Sn₂GeSeTe₂ (P3m1, #156), S dopant on a Te site (6-fold site), 1 in every 8 substituted
functional: PET-OMAD-S (machine-learned potential)
substitution energy: -0.2 eV

LiPd₂Sn (Fm3̄m, #225), Au dopant on a Li site, 1 in every 8 substituted
functional: r²SCAN
substitution energy: 1.1 eV

YNi₂Si₂ (I4/mmm, #139), Sb dopant on a Si site, 1 in every 10 substituted
functional: MS2
remark: doubtful: it includes the strain energy of another functional's geometry
substitution energy: 0.4 eV

Sc₃InN₄ (Cmmm, #65), O dopant on a N site (next to 2 In and 4 Sc), 1 in every 16 substituted
functional: r²SCAN
remark: doubtful: it includes the strain energy of another functional's geometry
substitution energy: -2.6 eV

hafnium zirconate (Pmn2₁, #31), Sc dopant on a Zr site, 1 in every 4 substituted
functional: PBEsol
substitution energy: 2.4 eV

Ti₂CSn MAX phase, Ge dopant on a Sn site, +1.6% biaxial strain in the (0001) plane (indexed on the ordered cell), 1 in 8
functional: MACE-MPA-0 (machine-learned potential)
substitution energy: -0.2 eV

Cd2InVAs4 (I-4), Mg substituting for Cd (site 2 of 2), 1 in 8
functional: PBE
substitution energy: -0.7 eV

Co₂GaAl₂ (P3m1, #156), Zn dopant on an Al site (6-fold site), 1 in every 12 substituted
functional: SevenNet-0 (machine-learned potential)
substitution energy: 1.2 eV

GeSn₃O₈ (Immm, #71), P dopant on an O site (site 3 of 3), 1 in every 16 substituted
functional: r²SCAN+rVV10
remark: doubtful: it includes the strain energy of another functional's geometry
substitution energy: 6.6 eV

Mo₂SSe₃ (P3m1, #156), Bi dopant on a Mo site (next to 6 Se), 1 in every 8 substituted
functional: PBE+D3(BJ)
substitution energy: 5.5 eV

Zr₂CN (R3̄m, #166), O dopant on a N site, 1 in every 7 substituted
functional: PBEsol
substitution energy: -1.9 eV

In₂Ga₃As₅ (Cm, #8), Cd dopant on an In site (site 2 of 2), 1 in every 6 substituted
functional: MACE-MPA-0 (machine-learned potential)
substitution energy: 0.3 eV

SnPtS₄ (P3m1, #156), Ta dopant on a Sn site (site 1 of 2), 1 in every 6 substituted
functional: PBE+D3(BJ)
substitution energy: -1.4 eV

PtSeTe (P3m1, #156), Bi dopant on a Se site, 1 in every 9 substituted
functional: rev-vdW-DF2
remark: doubtful: it includes the strain energy of another functional's geometry
substitution energy: 0.5 eV

TaSiC2 (P3m1), N substituting for C (next to 4 Ta), 1 in 16
functional: PET-MAD-S 1.6 (machine-learned potential)
substitution energy: -1.5 eV

SnSi₃ (P4̄m2, #115), Ga dopant on a Sn site, 1 in every 8 substituted
functional: MACE-MPA-0 (machine-learned potential)
substitution energy: -0.2 eV